First-principles data

Crystal  Space group  System  Theory  Remark  Result
Sr$_{6}$IrO  P$\bar{3}$1m, No. 162  using the Ba$_{6}$IrO cell parameters  r2SCAN+rVV10  doubtful: the average over energy may be far from the value at the Fermi level itself, and can even change the other way  density of states within about 0.2 eV of the Fermi level 0.653 states/eV per atom
sodium uranium fluoride (Na2UF8)  I4/mmm, #139  +3.6% (001) biaxial strain  r²SCAN  -  hole mass (harmonic mean over directions) 4.320 m_e; energy relative to the unstrained cell 4.308 meV/atom; mean in-plane stress, positive in tension 1.225 GPa
Ti6NiAs2  P-62m  -  LDA+SOC  -  density of states within about 0.2 eV of the Fermi level 0.824 states/eV per atom
NaCaInF$_{6}$  P3, No. 143  -  GGA-PBEsol  -  volume 11.6 Å³ per atom
RhSn$_{2}$  Pnma, No. 62  -  MACE-MPA-0 (machine-learned potential)  -  elastic Debye temperature 211.8 K
MgAl$_{2}$GeO$_{6}$  P$\bar{3}$m1, No. 164  (0001) in-plane biaxial strain of -0.8%  QSGW  -  theoretical smallest direct gap 4.232 eV
ordered In$_{0.2}$Ga$_{0.8}$P$_{0.2}$Sb$_{0.8}$  I$\bar{4}$, No. 82  -  GW (G₀W₀@HSE06)  -  theoretical smallest direct gap 1.111 eV
TlGaF$_{6}$  R$\bar{3}$, No. 148  (0001) plane strained biaxially by +3%, remaining dimensions unchanged  TASK  -  mean electron effective mass 0.63 electron masses
BeHg$_{2}$SeTe$_{2}$  Imm2, No. 44  -  HSE  doubtful  hole mass (harmonic mean over directions) 0.171 m_e
ordered Hf$_{0.25}$Ti$_{0.75}$Se$_{2}$  C2/m, No. 12  -  GFN1-xTB (tight binding)  doubtful: it relaxed to a cell whose proportions differ from the given one's by over 8%  volume 20.4 Å³ per atom
YScSe  P4/nmm, No. 129  -  SG4  -  bulk modulus 80 GPa
ZnFe$_{3}$S$_{4}$  P$\bar{4}$3m, No. 215  -  GGA-PBEsol  not the ground state; doubtful  bulk modulus 83 GPa